{"formula": "Zr2Fe3Si(10-10) slab", "sg": "P63/mmc", "case": "4.3 Å slab", "xc": "DFT (r2SCAN)", "mean distance to the nearest neighbour [Å]": 2.472, "distance between the film's outermost nuclei [Å]": 3.127, "shortest distance between two atoms [Å]": 2.292}
{"formula": "InAl3PAs3(11-20) slab", "sg": "P3m1", "case": "6.1 Å slab", "xc": "hybrid DFT (HSE06)", "calculated smallest direct gap [eV]": 1.658}
{"formula": "kesterite-type Cu2ZnGeTe4", "case": "Sn_Te, 1 out of 16", "xc": "hybrid DFT (HSE06)", "calculated gap between filled and empty levels [eV]": 0.000}
{"formula": "RbTl2F7", "sg": "Cmmm", "case": "(100) surface, 13.8 Å film", "xc": "hybrid DFT (HSE06)", "electron affinity [eV]": 5.96}
{"formula": "ordered Hg0.2Zn0.8Te", "sg": "I-4m2", "case": "Bi_Te (site 1 of 3), 1 out of 25", "xc": "DFT (PBEsol)", "substitution energy [eV]": 1.88}
{"formula": "Li7TaO6", "sg": "R3", "case": "Ir substituting for Ta, 1 in 4", "xc": "SCAN", "net spin moment of the cell [μB]": 2, "largest spin moment on one atom [μB]": 1.146}
{"formula": "Ba2FeBiO6(110) slab", "sg": "Fm-3m", "case": "11.7 Å slab", "xc": "DFT (PBEsol)", "remark": "not the ground state", "electron affinity [eV]": 4.41}
{"formula": "InAl2As2Sb(100) slab", "sg": "I-4m2", "case": "4.2 Å slab", "xc": "DFT (r2SCAN)", "electron affinity [eV]": 3.55}